First-principles data

Q: What does r²SCAN with semicore states give for a Zn atom (bonded to 4 O at 1.88 to 2.01 Å) in non-crystalline In–Ga–Zn oxide with [In]:[Ga]:[Zn] = 2:1:1 (defect-free quenched configuration #4) (remark: such values missed their lab check; a learned potential made the glass)?
A: The C_Q(⁶⁷Zn) is -25.1 MHz.

Q: What does HSE06 on r²SCAN geometries give for a Zn atom (bonded to 4 O; 2.99 Å from the defect) at interstitial H (charge -1; as H on metal; nearest metals Zn at 1.7 Å, Zn at 1.7 Å, Ga at 2.5 Å, Zn at 3.0 Å and Ga at 3.2 Å) in non-crystalline In–Ga–Zn oxide with [In]:[Ga]:[Zn] = 1:1:2 (remark: such values missed their lab check; a learned potential made the glass; usually not the lowest form at this charge)?
A: The C_Q(⁶⁷Zn) is 24.3 MHz.

Task: estimate the r²SCAN result for a Zn atom (bonded to 4 O; 2.71 Å from the defect) at interstitial H (charge +1; as a hydroxyl; nearest metals Zn at 2.5 Å, Zn at 2.6 Å, Zn at 2.6 Å, Zn at 2.7 Å and Zn at 2.7 Å) in indium zinc oxide (amorphous, 1 In per 1 Zn) (remark: such values missed their lab check; a learned potential made the glass; the structure isn't a minimum in HSE06; includes a lasting rearrangement of the glass).
Answer: C_Q(⁶⁷Zn) 20.8 MHz and asymmetry parameter η of the electric field gradient tensor 0.60

Q: What does r²SCAN give for a Zn atom (bonded to 4 O; 2.70 Å from the defect) (the lower in coupling of 2 such) at interstitial H (charge +1; as a hydroxyl; nearest metals Zn at 2.7 Å, Zn at 2.7 Å, Zn at 2.7 Å, Zn at 3.5 Å and In at 3.8 Å) in low-density amorphous structure of InGaZnO4 at 5.24 grams per cubic centimetre (remark: such values missed their lab check; a learned potential made the glass)?
A: The C_Q(⁶⁷Zn) is -23.0 MHz and the asymmetry parameter η of the electric field gradient tensor is 0.89.

Task: estimate the LAK on r²SCAN geometries result for a Zn atom (bonded to 4 O; 3.95 Å from the defect) at interstitial H (charge +1; as a hydroxyl; nearest metals Zn at 2.5 Å, In at 2.6 Å, In at 2.7 Å, In at 3.1 Å and Ga at 3.2 Å) in amorphous In-Ga-Zn oxide (In:Ga:Zn = 5:1:6) (remark: such values missed their lab check; a learned potential made the glass; the sign means little, as η is near 1).
Answer: C_Q(⁶⁷Zn) 20.4 MHz

Q: What does HSE06 on r²SCAN geometries give for a Zn atom (bonded to 4 O; 3.58 Å from the defect) at interstitial H (charge +1; as a hydroxyl; nearest metals Zn at 2.5 Å, Zn at 2.6 Å, In at 2.6 Å, In at 2.6 Å and Zn at 2.8 Å) in amorphous In-Zn oxide (In:Zn = 1:2) (remark: such values missed their lab check; a learned potential made the glass)?
A: The C_Q(⁶⁷Zn) is 19.4 MHz.

Task: estimate the r²SCAN with semicore states result for a Zn atom (bonded to 4 O at 1.89 to 2.05 Å) in non-crystalline In–Ga–Zn oxide with [In]:[Ga]:[Zn] = 1:3:6 (defect-free quenched configuration #3) (remark: such values missed their lab check; a learned potential made the glass).
Answer: C_Q(⁶⁷Zn) 15.3 MHz

Task: estimate the LAK on r²SCAN geometries result for a Zn atom (bonded to 4 O at 1.96 to 2.05 Å) in gallium zinc oxide (amorphous, 1 Ga per 1 Zn) (defect-free quenched configuration #1) (remark: such values missed their lab check; a learned potential made the glass).
Answer: C_Q(⁶⁷Zn) 21.0 MHz

Q: What does LAK on r²SCAN geometries give for a Zn atom (bonded to 4 O; 3.87 Å from the defect) (the lower in coupling of 2 such) at an O vacancy holding two H (charge 0; as two H on metals; the missing O was bonded to 1 Ga and 2 Zn; nearest metals Zn at 1.8 Å, Zn at 1.9 Å, Ga at 2.4 Å, Zn at 3.3 Å and Ga at 3.3 Å) in non-crystalline In–Ga–Zn oxide with [In]:[Ga]:[Zn] = 1:1:4 (remark: such values missed their lab check; a learned potential made the glass; the sign means little, as η is near 1)?
A: The C_Q(⁶⁷Zn) is -21.9 MHz.

Q: What does r²SCAN give for a Zn atom (bonded to 4 O; 3.91 Å from the defect) at interstitial H (charge -1; as H on metal; nearest metals Zn at 1.7 Å, Zn at 1.7 Å, Zn at 2.8 Å, Ga at 2.8 Å and Zn at 3.1 Å) in amorphous Ga-Zn oxide (Ga:Zn = 1:2) (remark: such values missed their lab check; a learned potential made the glass; usually not the lowest form at this charge)?
A: The C_Q(⁶⁷Zn) is 28.5 MHz and the asymmetry parameter η of the electric field gradient tensor is 0.60.

Q: What does r²SCAN give for a Zn atom (bonded to 4 O; 2.66 Å from the defect) at interstitial H (charge +1; as a hydroxyl; nearest metals Zn at 2.6 Å, Zn at 2.7 Å, Zn at 2.8 Å, Zn at 3.0 Å and Zn at 3.0 Å) in gallium zinc oxide (amorphous, 1 Ga per 5 Zn) (remark: such values missed their lab check; a learned potential made the glass; includes a lasting rearrangement of the glass)?
A: The C_Q(⁶⁷Zn) is 17.1 MHz and the asymmetry parameter η of the electric field gradient tensor is 0.47.

Q: What does LAK on r²SCAN geometries give for a Zn atom (bonded to 4 O; 3.03 Å from the defect) at an O vacancy holding two H (charge +2; as one H on metal and a hydroxyl; the missing O was bonded to 1 In and 3 Zn; nearest metals Zn at 1.9 Å, Zn at 1.9 Å, In at 2.4 Å, Zn at 2.5 Å and Zn at 3.0 Å) in indium zinc oxide (amorphous, 1 In per 3 Zn) (remark: such values missed their lab check; a learned potential made the glass)?
A: The C_Q(⁶⁷Zn) is 8.4 MHz.

Task: estimate the r²SCAN result for a Zn atom (bonded to 4 O; to 5 O without the defect; 2.62 Å from the defect) at an O vacancy holding one H (charge -1; as H on metal; the missing O was bonded to 2 In, 1 Ga and 1 Zn; nearest metals Ga at 1.8 Å, In at 1.9 Å, Zn at 2.6 Å, In at 3.0 Å and Ga at 3.6 Å) in amorphous In-Ga-Zn oxide (In:Ga:Zn = 1:3:2) (remark: such values missed their lab check; a learned potential made the glass; it may ionize in a larger cell; metals trap two of the electrons, and in HSE06 such forms are almost never as stable as charge +1).
Answer: C_Q(⁶⁷Zn) 29.0 MHz and asymmetry parameter η of the electric field gradient tensor 0.17

Task: estimate the HSE06 on r²SCAN geometries result for a Zn atom (bonded to 4 O; 3.63 Å from the defect) at interstitial H (charge +1; as a hydroxyl; nearest metals Zn at 2.4 Å, In at 2.5 Å, Ga at 2.6 Å, Ga at 2.9 Å and In at 2.9 Å) in non-crystalline In–Ga–Zn oxide with [In]:[Ga]:[Zn] = 3:1:2 (remark: such values missed their lab check; a learned potential made the glass; includes a lasting rearrangement of the glass).
Answer: C_Q(⁶⁷Zn) 17.8 MHz

Q: What does HSE06 on r²SCAN geometries give for a Zn atom (bonded to 4 O at 1.94 to 2.12 Å) in non-crystalline In–Ga–Zn oxide with [In]:[Ga]:[Zn] = 2:2:1 (defect-free quenched configuration #2) (remark: such values missed their lab check; a learned potential made the glass)?
A: The C_Q(⁶⁷Zn) is -18.3 MHz.